According to r2SCAN, LiBeP (space group P4/nmm) (at 600 K) has a phonon frequency below which 50% of the heat is carried of 143 cm⁻¹ and a phonon frequency below which 90% of the heat is carried of 304 cm⁻¹.

According to r2SCAN, SrMgSbF (space group P4/nmm) (at 600 K) has a phonon frequency below which 50% of the heat is carried of 53 cm⁻¹ and a phonon frequency below which 90% of the heat is carried of 220 cm⁻¹.

According to r2SCAN, cubic RhAsTe (space group P2_13) (T/K = 300) has a phonon frequency below which 50% of the heat is carried of 72 cm⁻¹ and a phonon frequency below which 90% of the heat is carried of 164 cm⁻¹.

At the r²SCAN+U level, rhombohedral CeCr(BO3)2 (space group R-3) (T/K = 600) shows a phonon frequency below which 50% of the heat is carried of 65 cm⁻¹ and a phonon frequency below which 90% of the heat is carried of 285 cm⁻¹.

According to r2SCAN, monoclinic Y(SeO3)F (space group P2_1/c) (T/K = 600) has a phonon frequency below which 50% of the heat is carried of 57 cm⁻¹ and a phonon frequency below which 90% of the heat is carried of 243 cm⁻¹.

At the r2SCAN level, orthorhombic KFe2Se3 (space group Cmcm) (T/K = 300) shows a phonon frequency below which 50% of the heat is carried of 79 cm⁻¹ and a phonon frequency below which 90% of the heat is carried of 250 cm⁻¹.

At the r2SCAN level, orthorhombic BiScO4 (space group Cmmm) (T/K = 300) shows a phonon frequency below which 50% of the heat is carried of 81 cm⁻¹ and a phonon frequency below which 90% of the heat is carried of 231 cm⁻¹.

According to r²SCAN+U, orthorhombic Mg2MnO4 (space group Cmmm) (T/K = 600) has a phonon frequency below which 50% of the heat is carried of 153 cm⁻¹ and a phonon frequency below which 90% of the heat is carried of 382 cm⁻¹.